* ScTe (P63/mmc, hexagonal), B-for-Te substitution (site 2 of 2), 1 of 16 replaced: r2SCAN density of states N(E) averaged over approximately EF ± 0.4 eV 0.613 states/eV per atom